DFT results

[r2SCAN] orthorhombic Ti3O4F (Immm): minimum plasma energy over polarizations = 2.04 eV, principal plasma energy ratio ħω_p,mid/ħω_p,max = 0.73, α_sol (flat surface) = 42 %, visible light transmission (VLT) at 200 nm film thickness = 0.00 %, negative of the ratio of the real to the imaginary part of the permittivity at 555 nm = 2.24, power reflection coefficient at 555 nm = 51 %
[DD-r2SCANH with spin-orbit coupling] rhombohedral RbTlSe (R3m): energy by which the lowest direct gap exceeds the band gap with the DD-r2SCANH functional = 0.19 eV
[r2SCAN+DMFT at 600 K with no U on the anions] triclinic NiCoO3 (P-1), double counting: following, bands: r2scan, kelvin: 600, wavelength: 633 (remark: as a metal, which may be false): Eg (paramagnetic, DMFT optics) = 0.0 eV, reflectivity at 633 nm (DMFT) = 33 %, DMFT-calculated linear absorption coefficient for 633 nm light = 33.9 per μm, DMFT optical spectral weight below 0.5 eV relative to band theory = 62 %, DMFT solar absorptance of a flat metal surface = 59 %, T_vis of a 10 nm metal film from DMFT = 49 %
[r2SCAN] hexagonal Hf5Zr3Ti (P-62m): energy above the convex hull of competing phases = 34 meV atom⁻¹, density of states at the Fermi level = 0.73 per eV per atom
[r2SCAN+U] Mn2FeO3 (P2): mass density = 5.51 g/cm³, energy above the convex hull of competing phases = 18 meV atom⁻¹
[r2SCAN+U] NiMnO2 (R-3m): magnetic moment = 0.0 μB/atom
[r2SCAN, for the best-conducting or the mean polarisation] tetragonal MgIn (I41/a): first plasmon energy Ep (best-conducting or mean polarisation) = 11.47 eV
[optB86b-vdW] tetragonal Pt3Zn2Ga (P4/mmm): mass density = 15.00 g/cm³, energy above the convex hull of competing phases = 39 meV atom⁻¹, density of states at the Fermi level = 0.22 per eV per atom
[r2SCAN+rVV10] monoclinic KHg2NbMo2Te2Se4 (Cm): atomic volume = 25 Å³ per atom
[r2SCAN] orthorhombic VFeNi2B3 (Pnma): atomic volume = 9 Å³ per atom
[r2SCAN] hexagonal Sr2C12HF (P-6m2), spin-orbit: if heavy: r2SCAN resistivity of a square wire of width 8 nm at 300 K, including any spin-orbit correction = 13.2 micro-ohm cm
[HSE06] rhombohedral lithium borocarbide (R3m): theoretical bandgap energy = 2.2 eV
[r2SCAN+rVV10] monoclinic Ag2Bi2WO7 (Cc), (31-1) facet: surface energy γ = 0.8 J/m^2
[r2SCAN] Mg4Hf11N16 (I4/mmm): reflectance difference between polarizations at 555 nm = 14 points
[r2SCAN+rVV10] Ac2CuSbSe5 (Pnma): atomic volume = 26 Å³ per atom
[G0W0 from r2SCAN] trigonal Pb3SbTe2 (P-3m1), start: r²SCAN: excited-electron lifetime at 2 eV from one-shot GW = 17.7 fs, electron IMFP at 2 eV (G0W0) = 16.8 nm, G0W0 hole lifetime at 2 eV = 3.6 fs, hole IMFP at 2 eV (G0W0) = 2.6 nm, electron IMFP at 5 eV (G0W0) = 2.4 nm
[HSE06] monoclinic Sn2As5 (C2/m), temperature: 300: κL along c at 300 K (HSE06, phonon BTE) = 1.65 W/(m K)
[r2SCAN] δ3-molybdenum mononitride: ΔEf = -0.5 eV atom⁻¹ [lab value: MoN (phase not stated): formation enthalpy = -17 kcal/mol]
[Meep, on r2SCAN] orthorhombic HfTi2O (Cmmm): contrast for dense lines and spaces on the mask = 93.4 %, mask ΔBF between two pitches = 11.2 nm
[r2SCAN+rVV10] triclinic niobium trisulfide: modulus of elasticity in shear = 28 GPa, E = 70 GPa
[r2SCAN] tetragonal Sc3TiRh4SbTe3 (P-42m): mass density = 7.53 g/cm³, energy above the convex hull of competing phases = 12 meV atom⁻¹, atomisation energy per atom = 5.10 eV atom⁻¹
[r2SCAN0] Rb3Ba2W2O8(AsO4) (P21/m): atomic volume = 21 Å³ per atom
[r2SCAN+rVV10] Ga3OCl5 (P-1), (1-10) surface: surface energy γ = 0.1 J/m^2
[r2SCAN] LiRu7N (Imm2), wavelength: 633, thickness: 10: minimum plasma energy over polarizations = 1.87 eV, principal plasma energy ratio ħω_p,mid/ħω_p,max = 0.91, power reflection coefficient at 633 nm = 66 %, negative of the ratio of the real to the imaginary part of the permittivity at 633 nm = 0.00, L* = 85, a* = 0.00
[r2SCAN] hexagonal In7GaSe8 (P63mc): magnetic moment = 0.0 μB/atom
[r2SCAN+rVV10] AuGaTe2 (P42/mbc): mass density = 7.89 g/cm³, energy above the convex hull of competing phases = 69 meV atom⁻¹, atomisation energy per atom = 3.15 eV atom⁻¹, density of states at the Fermi level = 0.03 per eV per atom
[r2SCAN] trigonal AlSi3C3N (P3m1), spin polarization neglected: mass density = 3.23 g/cm³, atomisation energy per atom = 6.26 eV atom⁻¹
[r2SCAN+D4] orthorhombic W2MoB3 (Cmcm): ΔEf = -0.5 eV atom⁻¹
[PBEsol+U+V (U and V by linear response)] rhombohedral molybdenum(III) oxide (R-3c), element: Mo: PBEsol+U+V max. site moment = 1.69 μ_B
[r2SCAN, harmonic] PdPtS2 (Pmmm): lowest zone-center optical phonon frequency from r2SCAN (imaginary modes shown as negative) = 111 cm⁻¹, r2SCAN wavenumber of the highest optical mode at Γ excluding the non-analytical term = 445 cm⁻¹, lowest wavenumber of the cell-doubling phonons calculated with r2SCAN (negative if imaginary) = 26 cm⁻¹, wavenumber of the largest imaginary mode at the r²SCAN level (written as negative, 0 if absent) = 0 cm⁻¹, maximum phonon frequency (r2SCAN) = 445 cm⁻¹, r2SCAN phonon frequency averaged over all modes = 243 cm⁻¹
[r2SCAN] hexagonal Zr3Al3C5 (P63/mmc): mass density = 5.14 g/cm³, energy above the convex hull of competing phases = -3 meV atom⁻¹, atomisation energy per atom = 6.68 eV atom⁻¹, density of states at the Fermi level = 0.08 per eV per atom [lab value: density = 5.02 g/cm³ (ceramic)]
[r2SCAN] ZnMn4FeN6 (C2/m): atomic volume = 9 Å³ per atom